Computed values

* B2 ScMg, started as CsCl type: r²SCAN (remark: doubtful: it includes the strain energy of another functional's geometry) E − E(CuPt-type) -74.02 meV atom⁻¹
* CuAl2 [P-3m1]: PBEsol D_calc 4.541 g/cc, mean nearest-neighbour (NN) spacing 2.550 Å, lattice constant a 2.833 Å, cell parameter along the c axis 6.180 Å, average Cu-site bond length (6 nearest neighbors) 2.550 Å; vs observed: CuAl2 (θ, tetragonal, I4/mcm): density = 4.34 g/cm³